Computed values

With PBE0-D3(BJ)//ωB97X-D3(BJ), we obtain for electron-impact ion-pair formation from gas-phase BH₃(PH₃) giving BH₂(PH₃)⁺ and H⁻ (remark: not checked against measurements) a thermochemical threshold at 0 K of 10.01 eV.
With B2GP-PLYP-D3(BJ)//ωB97X-D3(BJ), we obtain for the gas-phase electron-impact dissociative ionization CoHF₂ + e⁻ → H⁺ + CoF₂ + 2e⁻ (remark: not checked against measurements; spin-contaminated) a thermochemical threshold at 0 K of 14.47 eV.
Calculations on the gas-phase ion-pair formation e⁻ + B(allyl)Me2 → B(allyl)Me⁺ + CH3⁻ + e⁻ with B2GP-PLYP-D3(BJ)//ωB97X-D3(BJ) (remark: not checked against measurements) yield a thermochemical threshold at 0 K of 10.37 eV.
Calculations on the gas-phase dissociative electron attachment e⁻ + BMe3 → BMe2⁻ + CH3 with PBE0-D3(BJ)//ωB97X-D3(BJ) (remark: not checked against measurements) yield a thermochemical threshold at 0 K of 4.41 eV.
With CCSD(T)//ωB97X-D3(BJ), we obtain for the gas-phase electron-impact dissociative ionization GeH₃Br + e⁻ → Br⁺ + GeH₃ + 2e⁻ (remark: not checked against measurements) a thermochemical threshold at 0 K of 15.14 eV.
Calculations on electron-impact ion-pair formation from gas-phase TaCl₅(CO) giving TaCl₄(CO)⁺ and Cl⁻ with ωB97M-V//ωB97X-D3(BJ) (remark: not checked against measurements) yield a thermochemical threshold at 0 K of 7.18 eV.
Calculations on the gas-phase dissociative ionization e⁻ + GaMe(OH2) → Ga(OH2) + CH3⁺ + 2 e⁻ with r2SCAN-D4//ωB97X-D3(BJ) (remark: not checked against measurements) yield a thermochemical threshold at 0 K of 12.65 eV.
Calculations on the gas-phase dissociative electron attachment e⁻ + TeMeCl → TeMe⁻ + Cl with B2GP-PLYP-D3(BJ)//ωB97X-D3(BJ) (remark: not checked against measurements) yield a thermochemical threshold at 0 K of 0.95 eV.